dimer-reconstructed Si(100)-(2×1) surface with each dimer atom capped by one F, etch step (*Si)SiF3 + F(g) → *Si• + SiF4(g) (F• breaking the last Si-Si back bond; once the site has reacted with 2 F2), 1.18 nm² cell
functional: HSE06-D3(BJ)//r2SCAN+rVV10
remark: this method missed its lab check on barriers; its electronic state is in doubt; no saddle was found; semilocal DFT tends to lower or remove radicals' barriers
E$_{a}$,overall (largest rise from any state to a later one, incl. desorption): 0.40 eV